{"formula": "NV8", "sg": "P4_2/mnm", "case": "at 600 K", "xc": "r²SCAN", "remark": "metallic, and in good metals electrons carry most of the heat; the lattice part leaves out scattering by electrons, so may be too high", "grain-interior phonon thermal conductivity parallel to a at 100 nm grain size [W m⁻¹ K⁻¹]": 10, "intragrain lattice thermal conductivity along b for a grain size of 100 nm [W m⁻¹ K⁻¹]": 10, "lattice thermal conductivity κL of an individual 100 nm crystallite along the c axis [W m⁻¹ K⁻¹]": 22}
{"formula": "claudetite II (arsenic(III) oxide)", "sg": "P2_1/c", "case": "negative charge carriers (e⁻)", "xc": "HSE06 + spin-orbit coupling", "Seebeck coefficient α for a doping density of 1e+18/cm³ at 300 K [μV/K]": -564, "Seebeck coefficient α for a doping density of 1e+19/cm³ at 300 K [μV/K]": -368, "Seebeck coefficient α for a doping density of 1e+20/cm³ at 300 K [μV/K]": -184, "Seebeck coefficient α for a doping density of 1e+21/cm³ at 300 K [μV/K]": -67}